crystal; symmetry; case; theory; remark; result
(100) Au3 Sb2 Sn1 surface; #139; 6.0 Å slab; r²SCAN; -; work function 4.62 eV
Cd1 Te3 Zn2; #36; neutral zinc vacancy, 36-atom simulation cell, with respect to the elemental phases; r²SCAN; -; formation energy 2.64 eV
C1 N1 Ta1 W1; #187; -; HSE06; -; density of states within about 0.4 eV of the Fermi level 0.116 states/eV per atom
Ge3 Y5; #69; indium substitutional on germanium (9-fold site), 1 out of 12; LDA; -; density of states within about 0.4 eV of the Fermi level 0.998 states/eV per atom
Fe4 Ni5 Pt3; #38; neutral platinum vacancy (next to 6 Fe and 6 Ni), 24-atom simulation cell; r2SCAN+rVV10; -; "density of states within about 0.4 eV of the Fermi level 0.772 states/eV per atom; spin polarisation near the Fermi level -61.20 %; net spin moment of the cell 34.83 μB; largest spin moment on one atom 3.283 μB"
V3Ag2; Fmmm; -; r²SCAN; -; density of states within about 0.4 eV of the Fermi level 0.781 states/eV per atom
(100) Pt6 Si1 Y2 surface; #12; 9.3 Å slab; PBEsol; -; density of states within about 0.2 eV of the Fermi level 0.512 states/eV per atom
(110) Al2 Mn1 Ti1 surface; #123; 3.9 Å slab; HSE06; -; work function 4.05 eV
Ni3 Ru1 Ti4; #123; cobalt substitutional on nickel (site 2 of 3), 1 out of 12; AM05; doubtful: it includes the strain energy of another functional's geometry; substitution energy 0.01 eV
CsFeF4; Pbcm; -; PBEsol; not the ground state; "lattice constant a 6.451 Å; lattice constant b 7.803 Å; lattice constant c 7.882 Å"
N2 Ru1; #58; molybdenum substitutional on ruthenium, 1 out of 8; optPBE-vdW; doubtful: it includes the strain energy of another functional's geometry; substitution energy -0.68 eV
Ge1 In6 N8 Zn1; #6; neutral indium vacancy (site 6 of 6), 32-atom simulation cell; HSE06; -; "calculated widest gap near the Fermi level 1.105 eV; calculated gap between filled and empty levels 1.105 eV; net spin moment of the cell 3 μB; largest spin moment on one atom 0.681 μB"
Pt1 Se6 Sn2; #12; -; LDA; -; calculated band gap 0.37 eV
(010) As1 Bi3 S3 surface; #11; 10.3 Å slab; HSE06; -; electron affinity 4.39 eV
UCuAs2; P4/nmm; (100) surface, 5.9 Å film; HSE06; -; "density of states within about 0.2 eV of the Fermi level 0.175 states/eV per atom; spin polarisation near the Fermi level 73.98 %; largest spin moment on one atom 2.363 μB"
Sc8P3S4O; R-3m; Te substituting for S (site 1 of 2), 1 in 8; PBEsol; -; density of states within about 0.4 eV of the Fermi level 0.399 states/eV per atom
(001) Ag1 Au1 Sn2 surface; #11; 14.1 Å slab; HSE06; doubtful: it includes the strain energy of another functional's geometry; surface energy 0.41 J/m2
(110) Br1 I1 Li2 surface; #122; 8.6 Å slab; r2SCAN+D4; doubtful: it includes the strain energy of another functional's geometry; surface energy 0.21 J/m2
FePtPdNi5; P4/mmm; neutral Pt vacancy, 32-atom cell, from the pure elements; SevenNet-l3i5 (machine-learned potential); -; formation energy 1.03 eV
Mg3 S7 Se1 Zn5; #156; neutral magnesium vacancy (site 1 of 3), 48-atom simulation cell; r²SCAN; doubtful: the moment doesn't fit the electron count, so bands are partly filled on this k-mesh; "net spin moment of the cell 1.75 μB; largest spin moment on one atom 0.237 μB"
Ru1 Sn2; #140; bismuth substitutional on ruthenium, 1 out of 8; SOGGA11; -; density of states within about 0.4 eV of the Fermi level 0.514 states/eV per atom
Np1 Pd2 Si2; #139; antimony substitutional on silicon, 1 out of 10; PET-OMat-S (machine-learned potential); not the ground state; substitution energy 0.94 eV
Pt5PdCu6; P2/m; Co substituting for Pt (next to 8 Cu and 4 Pt), 1 in 10; HSE06; doubtful: it includes the strain energy of another functional's geometry; substitution energy -0.29 eV
Ag1 Cu1 Hf2; #99; neutral interstitial boron, 32-atom simulation cell, with respect to the elemental phases; HSE06; doubtful: it includes the strain energy of another functional's geometry; formation energy 0.69 eV
LaIrGeN; P4/nmm; -; PBEsol; -; "elastic constant C33 308.9 GPa; elastic constant C44 70.36 GPa; Poisson's ratio (Hill average) 0.301; longitudinal speed of sound in a polycrystal 5.002 km/s; transverse speed of sound in a polycrystal 2.667 km/s; elastic Debye temperature 344.0 K"
Sb5 Sc8 Sn1; #82; neutral tin-on-antimony antisite (site 2 of 2), 28-atom simulation cell, with respect to the elemental phases; r²SCAN; -; formation energy 0.66 eV
Ta2NbSiC4; P3m1; P substituting for C (next to 1 Nb and 3 Ta), 1 in 16; r²SCAN; -; "lattice constant a 3.303 Å; lattice constant c 11.44 Å; mean distance from the doped site to its 4 nearest neighbours 2.380 Å; change in volume per atom 2.558 %"
Zn2GaMg; P-1; -; r²SCAN; doubtful: the k-mesh, or the interpolation on it, may be too coarse; "lattice constant a 2.963 Å; lattice constant b 4.795 Å; lattice constant c 4.869 Å"
MgLa2GeO6; R-3; Sn substituting for Mg, 1 in 4; DD-r2SCANH; -; calculated gap between filled and empty levels 3.385 eV
AgSeO3; -; sheet; BLYP; -; work function 5.62 eV
L12 Fe3Ga; #221; zinc substitutional on iron, 1 out of 24; HSE06; -; "density of states within about 0.4 eV of the Fermi level 0.350 states/eV per atom; spin polarisation near the Fermi level -28.77 %; net spin moment of the cell 60.28 μB; largest spin moment on one atom 2.884 μB"
CoNi2Cu2Al5; P4mm; (110) surface, 6.1 Å film; r²SCAN; -; surface energy 1.57 J/m2